Simulation summary

Sb2SeBr (R-3m) was studied in r2SCAN+rVV10, where its electron density of states mass equals 0.22 m_e, its effective density of conduction states at 300 K equals 2.6e+18 per cm³, its distance to the next conduction band equals 0.41 eV, its hole mass equals 0.40 m_e, its hole density of states mass equals 1.2 m_e and its effective density of valence states at 300 K equals 3.2e+19 per cm³.

Within DFT-r2SCAN, Fr2NpF6 (P-3m1) is found to have an electron density of states mass of 23 m_e, an effective density of conduction states at 300 K of 2.8e+21 per cm³, a distance to the next conduction band of its spin of 0.19 eV, a hole density of states mass of 29 m_e, an effective density of valence states at 300 K of 3.9e+21 per cm³ and a distance to the next valence band of its spin of 0.05 eV.

Rb6BrCl2F3 (C2/m) was studied in r2SCAN+rVV10, where its electron density of states mass equals 0.44 m_e, its effective density of conduction states at 300 K equals 7.4e+18 per cm³, its distance to the next conduction band equals 1.27 eV, its hole mass equals 2.9 m_e, its hole density of states mass equals 6.2 m_e and its effective density of valence states at 300 K equals 3.8e+20 per cm³.

NaCaVCl6 (P-31c) was studied in r2SCAN+U+rVV10, where its electron density of states mass equals 3.8 m_e, its effective density of conduction states at 300 K equals 1.9e+20 per cm³, its distance to the next conduction band of its spin equals 0.00 eV, its distance to the conduction bottom of the other spin equals 1.24 eV, its hole mass equals 8.9 m_e and its hole density of states mass equals 8.8 m_e.

Within DFT-r2SCAN, RbKF6 (C2/m) is found to have an electron density of states mass of 5.9 m_e, an effective density of conduction states at 300 K of 3.6e+20 per cm³, a distance to the next conduction band of its spin of 0.00 eV, a distance to the conduction bottom of the other spin of 0.38 eV, a hole mass of 0.29 m_e and a hole density of states mass of 6.8 m_e.

Within DFT-r2SCAN, K3La2YO6 (C2/m) is found to have an electron density of states mass of 1.5 m_e, an effective density of conduction states at 300 K of 4.4e+19 per cm³, a distance to the next conduction band of 0.52 eV, a hole mass of 3.7 m_e, a hole density of states mass of 6.5 m_e and an effective density of valence states at 300 K of 4.2e+20 per cm³.

Within r2SCAN+U, Na2FeO3 (P-1) is found to have an electron density of states mass of 8.9 m_e, an effective density of conduction states at 300 K of 6.6e+20 per cm³, a distance to the next conduction band of its spin of 1.21 eV, a hole mass of 9.4 m_e, a hole density of states mass of 16 m_e and an effective density of valence states at 300 K of 1.7e+21 per cm³.

Within r2SCAN+U, Fr2UBr6 (Fm-3m) is found to have an electron density of states mass of 8.2 m_e, an effective density of conduction states at 300 K of 5.8e+20 per cm³, a distance to the next conduction band of its spin of 0.01 eV, a distance to the conduction bottom of the other spin of 1.01 eV, a hole mass of 8.8 m_e and a hole density of states mass of 3.7 m_e.

Within r2SCAN+rVV10, CsCdIBr2 (P21/m) is found to have an electron density of states mass of 0.45 m_e, an effective density of conduction states at 300 K of 7.6e+18 per cm³, a distance to the next conduction band of 0.40 eV, a hole mass of 4.4 m_e, a hole density of states mass of 5.0 m_e and an effective density of valence states at 300 K of 2.8e+20 per cm³.

Within DFT-r2SCAN, KO3 (I4/mcm) is found to have an electron density of states mass of 19 m_e, an effective density of conduction states at 300 K of 2.2e+21 per cm³, a distance to the next conduction band of its spin of 0.00 eV, a hole density of states mass of 30 m_e, an effective density of valence states at 300 K of 4e+21 per cm³ and a distance to the next valence band of its spin of 0.01 eV.

Within DFT-r2SCAN, InMoSbO6 (P42nm) is found to have an electron density of states mass of 5.0 m_e, an effective density of conduction states at 300 K of 2.8e+20 per cm³, a distance to the next conduction band of its spin of 0.00 eV, a hole mass of 9.2 m_e, a hole density of states mass of 9.5 m_e and an effective density of valence states at 300 K of 7.3e+20 per cm³.

Within r2SCAN+rVV10, Cs3Au2Br11 (P21/c) is found to have an electron density of states mass of 2.0 m_e, an effective density of conduction states at 300 K of 7.2e+19 per cm³, a distance to the next conduction band of 0.00 eV, a hole mass of 14 m_e, a hole density of states mass of 14 m_e and an effective density of valence states at 300 K of 1.3e+21 per cm³.